Computed values

Ca2SnSe3 in Immm
functional: r2SCAN+rVV10 and r2SCAN
total infrared intensity: 2523 km/mol
highest polar longitudinal frequency: 246 cm-1